First-principles data

Within PBEsol on rescaled r²SCAN geometries, Brᵢ in orthorhombic dinickel silicide (Ni₂Si) (Pnma) (host Si forced off its site and replaced there by Br, exposed to 1 bar Br₂ gas, compound formation suppressed) (remark: not checked against measurements; the whole cell distorts with the interstitial, so it may depend much on the cell's size; the small cell strains the interstitial, raising its energy) is found to have a log10 of the equilibrium concentration of dissolved Br in atoms per host atom at 100 °C of -101.0, a log10 of the equilibrium concentration of dissolved Br in atoms per host atom at 400 °C of -58.0 and a log10 of the equilibrium concentration of dissolved Br in atoms per host atom at 800 °C of -38.0.